r²SCAN run on Co1 In2 Na3 O6 in C2/m (remark: doubtful) finished: hole mass (harmonic mean over directions) = 4.142 m_e
r²SCAN run on Mo1 Ti1 in Pm-3m finished: volume = 15.7 Å³/atom